First-principles data

## orthorhombic NbGeTe4 (space group Cmc2_1, no. 36), free-standing 2D crystal, 1 layer
r²SCAN results
workfunction: 4.48 eV

## orthorhombic AlAg (space group Fmm2, no. 42)
LDA results
electronic density of states near the Fermi level (within about 0.4 eV): 0.358 states/eV per atom

## orthorhombic LaLi2SbO4 (space group Imma, no. 74)
SevenNet-0 (machine-learned potential) results
average volume per atom: 14.1 A^3/atom

## tetragonal SnHfSr2O6 (space group I4/m, no. 87), (100)-oriented surface, 8.5 Å film
r²SCAN results
E_vac − E_CBM: 3.21 eV

## monoclinic YHOSe (space group P2_1/m, no. 11), (100)-oriented surface, 20.6 Å film
GGA-PBEsol results
VBM depth below vacuum: 5.18 eV

## orthorhombic IrZrAs (space group Imm2, no. 44), (100)-oriented surface, 8.3 Å film
r²SCAN results
mean nearest-neighbour distance: 2.532 angstrom
film thickness (nucleus to nucleus): 6.735 angstrom
shortest interatomic distance: 2.391 angstrom

## tetragonal MgSrBa2 (space group P4/mmm, no. 123), (110)-oriented surface, 15.3 Å film
r²SCAN results
remark: doubtful: the differences between the cells may be largely numerical noise or rounding
workfunction: 2.50 eV

## monoclinic Ir2VTeSe5 (space group Cm, no. 8)
SevenNet-0 (machine-learned potential) results
formation enthalpy: -0.35 eV per atom